Simulation summary

crystal	case	functional	remark	electron collisional ionisation rate coefficient in a Maxwellian plasma with kT_e = 2 eV [m³/s]	electron collisional ionisation rate coefficient in a Maxwellian plasma with kT_e = 3 eV [m³/s]	electron collisional ionisation rate coefficient in a Maxwellian plasma with kT_e = 5 eV [m³/s]	electron collisional ionisation rate coefficient in a Maxwellian plasma with kT_e = 10 eV [m³/s]
gaseous In(OAc)3	name: tris(acetato)indium	binary-encounter-Bethe (BEB) theory on G0W0 levels//ωB97X-D3(BJ)	not checked against measurements	3.1e-16	3.2e-15	2.5e-14	1.5e-13